Calculated properties

According to PBEsol, ordered In<sub>0.5</sub>Al<sub>0.25</sub>Ga<sub>0.25</sub>S (space group C2) has a direction-averaged hole mass m<sub>h</sub> (harmonic mean) of 0.469 m_0, an ω<sub>max</sub>(Γ) of the simulation cell of 455.5 1/cm, a mixing energy relative to InAlS<sub>2</sub> and InGaS<sub>2</sub> in the P-1 structure of 1.722 meV/atom, a G<sub>VRH</sub> of 10.68 GPa, a Young's modulus (Voigt–Reuss–Hill average) of 27.85 GPa and a Poisson's ratio ν<sub>H</sub> in the Hill approximation of 0.304.
According to r2SCAN, Ba4C2N4Br2ICl (space group P1) (remark: doubtful) has a direction-averaged hole mass m<sub>h</sub> (harmonic mean) of 3.475 m_0.